Pca2_1 Hf0.5Zr0.5O2(111) ferroelectric capacitor with Pt(111) electrodes under short-circuit boundary conditions, 6 cation planes thick, ordered alloy, fcc Pt strained to fit the film, abrupt single-domain model, polarization counted from cubic fluorite, with Nb in place of all the outermost cations and 1/2 O added for each outermost cation at its top interface, polarized away from the top interface, at the interface that the polarization points away from | r²SCAN+rVV10 (remark: not checked against measurements; an electrode reconstructed; the film reconstructed here) | areal density of contacts from the film's O to the electrode's Pt 6.6 per nm² | shortest length of contacts from the film's O to the electrode's Pt 2.02 Å | mean length of contacts from the film's O to the electrode's Pt 2.08 Å | areal density of contacts from the film's Nb to the electrode's Pt 2.2 per nm² | shortest length of contacts from the film's Nb to the electrode's Pt 3.54 Å | mean length of contacts from the film's Nb to the electrode's Pt 3.54 Å
α-aluminum oxide, Ir at the Al position, charge +2, spin 1, about C1 symmetry, nucleus: O with 3 Al at 1.93 to 2.11 Å and 1 Ir at 1.94 Å, 1.94 Å from the atom with the most spin | r²SCAN on HSE06 geometries (remark: in a test radical the isotropic part was over 25% off the all-electron value) | isotropic ¹⁷O hyperfine coupling a -7.00 MHz | axial ¹⁷O hyperfine coupling b (A∥ = a + 2b) 4.69 MHz